Simulation summary

Task: estimate the DFT-HSE06 result for CaZn4SeTe4 [Imm2, no. 44].
Answer: calculated smallest direct gap 2.044 eV